First-principles data

## amorphous HfO2 surface bearing 6.7 OH groups per nm², reaction O-H* + Hf(NMe2)4 → O-Hf(NMe2)3* + HNMe2 (Hf(NMe2)4 = tetrakis(dimethylamido)hafnium) at a full inhibitor layer of CF3C2H4SH (bound by CF3C2H4SH + OH* → C3H4SF3* + H2O; 3.3 per nm²), slab cell with a surface area of 1.19 nm²
HSE06-D3(BJ)//r2SCAN+rVV10 results
remark: not checked against measurements; an unconfirmed saddle; one patch of a glass that a learned potential made
transition-state energy referenced to the reactants at infinite separation: -0.08 eV
E_TS − E_IS, with the adsorbed state as initial state (IS): 0.73 eV
increase in TS energy caused by the inhibitor, relative to the uninhibited surface, each at its best site: 1.97 eV

## TiN (100), bare, reaction [C4H3S]* + Mo(CO)6 → [C4H3S]Mo(CO)5* + CO at a full inhibitor layer of thiophene (bound by thiophene → C4H3S* + ½ H2; 3.9 per nm²), lateral cell area 1.78 nm², under 10 Pa of gas
transition-state theory on r2SCAN+rVV10 results
remark: not checked against measurements; with estimated vibrations
log10 γ (γ = reaction probability per collision) at 250 °C: -12.1

## clean tungsten (110) surface, reaction Hf(NMe2)4 → C8H23HfN4* + H* (by C-H scission; Hf(NMe2)4 = tetrakis(dimethylamido)hafnium) at a full inhibitor layer of 1-octanethiol (bound by OctSH → C8H17S* + ½ H2; 6.1 per nm²), less one molecule per cell,, lateral cell area 1.48 nm², under 10 Pa of gas
transition-state theory on optB88-vdW//r2SCAN+rVV10 results
remark: not checked against measurements; from a constrained structure, not a true saddle; the final products' energy is unknown; the inhibitors move aside, over an unknown barrier; with estimated vibrations
log10 of the net turnover frequency in s⁻¹ at 150 °C, neglecting competing reactions: -60.3
log10 of the net turnover frequency in s⁻¹ at 250 °C, neglecting competing reactions: -50.1
log10 of the net turnover frequency in s⁻¹ at 350 °C, neglecting competing reactions: -43.1

## amorphous SiO2 surface bearing 4.1 OH groups per nm², reaction O-H* + Cu(dmap)2 → O-Cu(dmap)* + Hdmap (Cu(dmap)2 = bis(1-dimethylamino-2-propoxo)copper) at a full inhibitor layer of (dimethylamino)trimethylsilane (bound by SiMe3(NMe2) + H* → SiC3H9* + C2H7N; 2.8 per nm²), slab cell with a surface area of 1.45 nm²
r2SCAN+rVV10 results
remark: one patch of a glass that a learned potential made; the slab has a lower form
Bader net atomic charge of the reacting H at the saddle point: 0.63 e
Bader net atomic charge of the reacting Cu at the saddle point: 1.11 e